Computed values

According to r2SCAN+SOC, Pt1 Ru1 [Pmmn] has a near-Fermi-level density of states (DOS, window half-width ≈ 0.2 eV) of 0.970 states/eV per atom and an average v_F of 4.327 10⁵ m/s. According to MACE-MPA-0 (machine-learned potential), In4Si3GeO14 [Pm] has a formation enthalpy of -2.18 eV per atom. According to HSE06, Ca4 Mg1 S2 Te3 [Imm2] has a calculated bandgap energy of 2.49 eV. At the PBEsol level, half-Heusler ScPtSb ((110) biaxial strain, ε = -1%) shows an energy relative to the unstrained structure of 3.111 meV per atom and an average of the two in-plane principal stresses (tension taken as positive) of -2.378 GPa. According to HSE06, Al4 Ga1 P5 [I-4] ((001) biaxial strain, ε = +0.8%) has a calculated bandgap energy of 2.20 eV. According to HISS, Ge1 In1 S3 [C2/m] has a calculated smallest direct gap of 2.111 eV. At the optB88-vdW level, Ag2 Cu2 Rh1 [C2/m] shows an average volume per atom of 14.8 Å3/atom. According to HSEsol, Mo1 V1 [Pm-3m] (remark: without LO-TO splitting) has a highest optical phonon frequency at Γ of 316 1/cm.